DFT results

(100) SiTaZr surface in #129, thickness t = 9.5 Å
functional: r2SCAN+SOC
remark: doubtful: it includes the strain energy of another functional's geometry
surface energy: 2.57 J/m2

(010) Al3GaInSb5 surface in #44, thickness t = 6.6 Å
functional: r2SCAN+SOC
remark: doubtful: it includes the strain energy of another functional's geometry
surface energy: 0.61 J/m2

(100) Ir2PdSi2 surface in #127, thickness t = 7.0 Å
functional: r2SCAN
surface energy: 2.18 J/m2

(101) Mn2Ta3W surface in #123, thickness t = 11.7 Å
functional: r2SCAN+rVV10
surface energy: 3.25 J/m2

(11-20) BaPtZn surface in #187, thickness t = 13.2 Å
functional: HSE06
remark: doubtful: it includes the strain energy of another functional's geometry
surface energy: 0.66 J/m2

Zr8Bi in I4/mmm, (001) surface, 6.3 Å film
functional: r2SCAN
surface energy: 1.50 J/m2

(100) BaCaCdSb2 surface in #36, thickness t = 7.1 Å
functional: HSE06
surface energy: 0.70 J/m2

CsIrS2 in P63/mmc, (11-20) surface, 9.4 Å film
functional: r2SCAN+D3(BJ)
surface energy: 0.86 J/m2

Y4PtIn3 in P4/mmm, (110) surface, 12.5 Å film
functional: r2SCAN
surface energy: 0.94 J/m2

TaMo in C2/m, (100) surface, 15.9 Å film
functional: r2SCAN+SOC
remark: doubtful: it includes the strain energy of another functional's geometry
surface energy: 3.12 J/m2

(10-10) AlCa2Zn3 surface in #194, thickness t = 4.8 Å
functional: HSE06
remark: doubtful: it includes the strain energy of another functional's geometry
surface energy: 0.76 J/m2

(010) Mo2Nb3W3 surface in #71, thickness t = 9.0 Å
functional: HSE12
remark: doubtful: it includes the strain energy of another functional's geometry
surface energy: 3.19 J/m2

(001) NdS6Y3 surface in #11, thickness t = 10.6 Å
functional: r2SCAN
remark: doubtful: it includes the strain energy of another functional's geometry
surface energy: 0.97 J/m2

(100) ordered CdS0.5Te0.5 surface in #31, thickness t = 13.1 Å
functional: BLYP+D3
remark: doubtful: it includes the strain energy of another functional's geometry
surface energy: 0.48 J/m2

(10-10) Nb3Pt2V3 surface in #155, thickness t = 4.0 Å
functional: MACE-MPA-0 (machine-learned potential)
surface energy: 2.34 J/m2

(11-20) AgAlS2 surface in #166, thickness t = 12.3 Å
functional: r2SCAN+D3(BJ)
surface energy: 0.71 J/m2

(110) Al5CoCuPt surface in #99, thickness t = 8.0 Å
functional: r2SCAN+rVV10
remark: doubtful: it includes the strain energy of another functional's geometry
surface energy: 1.66 J/m2

(100) AgFe2Pd6 surface in #12, thickness t = 8.1 Å
functional: HSE12s
remark: doubtful: it includes the strain energy of another functional's geometry
surface energy: 1.55 J/m2

(110) Al4RuSc5 surface in #123, thickness t = 7.0 Å
functional: SevenNet-0 (machine-learned potential)
surface energy: 1.24 J/m2

(100) Ru2Si2Zr surface in #139, thickness t = 6.1 Å
functional: HISS
remark: doubtful: it includes the strain energy of another functional's geometry
surface energy: 2.84 J/m2

Sc2CoAl4Ge2 in I4/mmm, (100) surface, 4.0 Å film
functional: HSE06
remark: doubtful: it includes the strain energy of another functional's geometry
surface energy: 1.57 J/m2

(010) SbSc5Se4 surface in #71, thickness t = 9.7 Å
functional: PBEsol
surface energy: 0.96 J/m2

LaRhNP in P4/nmm, (100) surface, 5.8 Å film
functional: PET-MAD-S 1.6 (machine-learned potential)
surface energy: 1.52 J/m2

(110) Ca2Cr3O8 surface in #12, thickness t = 5.1 Å
functional: r2SCAN
remark: doubtful: it includes the strain energy of another functional's geometry
surface energy: 0.71 J/m2